Simulation summary

Within r2SCAN+D3(BJ)-ATM, strontium orthosilicate (Fddd, orthorhombic) (remark: doubtful) is found to have a mh* (harmonic average over directions) of 2.173 m0.
Within BEEF-vdW, Cd5 Mg1 S4 Se2 (Pmm2, orthorhombic) is found to have a mh* (harmonic average over directions) of 0.340 m0.
Within DFT (PBEsol), Mg1 Na2 Si1 Te4 (I-4, tetragonal) is found to have a mh* (harmonic average over directions) of 0.469 m0.
Within TM, H2 Hf1 Se1 (R3m, rhombohedral) is found to have a mh* (harmonic average over directions) of 0.493 m0.
BeAg2Br4 (I-42m) was studied in DFT (r2SCAN), where its mh* (harmonic average over directions) equals 0.991 m0 and its max. Γ phonon freq. (computed cell) equals 470.1 cm⁻¹.
Within DFT (PBEsol), Ba4 S1 Se3 (Cmmm, orthorhombic) is found to have a mh* (harmonic average over directions) of 0.477 m0, a polycrystalline shear modulus in the Voigt-Reuss-Hill approximation of 23.52 GPa, a Hill Young's modulus EH of 59.39 GPa, a Hill-averaged Poisson ratio of 0.263 and a longitudinal acoustic velocity (polycrystalline average) of 3.838 km/s.
Within DFT (PBEsol), Li3 Nb1 Se3 Te1 (R3m, rhombohedral) (remark: doubtful) is found to have a mh* (harmonic average over directions) of 1.425 m0.
BeCdHgSe3 (P3m1) was studied in rMGGAC, where its mh* (harmonic average over directions) equals 0.386 m0.
Within HSE06+D3(BJ), Br4 C2 S2 (P2_1/c, monoclinic) (remark: doubtful) is found to have a mh* (harmonic average over directions) of 2.156 m0.
Within LAK, Al1 N3 Sc1 Y1 (P3m1, trigonal) (+2% uniaxial strain along [0001], other dimensions held) is found to have a mh* (harmonic average over directions) of 0.455 m0, a total energy per atom referenced to zero strain of 6.386 meV atom⁻¹ and a uniaxial stress σ (positive in tension) of 8.765 GPa.
Within DFT (r2SCAN), As1 P1 Sn1 Zn1 (I2_12_12_1, orthorhombic) is found to have a mh* (harmonic average over directions) of 0.138 m0 and a max. Γ phonon freq. (computed cell) of 328.2 cm⁻¹.
Within MS0, Cd1 Na1 Rb1 S4 Sn1 (I-4, tetragonal) is found to have a mh* (harmonic average over directions) of 1.178 m0.